HSE06 at r2SCAN's lattice predicts that a complex of a H interstitial defect and a H interstitial defect in zinc-blende SiGe (an ordered alloy, charge 0, C2v symmetry) has a hydrogen–hydrogen bond distance in the defect centre (cell of 64 sites, Brillouin zone sampled at one point) of 0.766 Å.
r2SCAN meta-GGA predicts that a complex of a H interstitial defect and a H interstitial defect in monoclinic HfO2 (C1 geometry, q = 0) has a length of the defect's H-H bond of 0.742 Å and a net spin magnetic moment of 0 Bohr magnetons.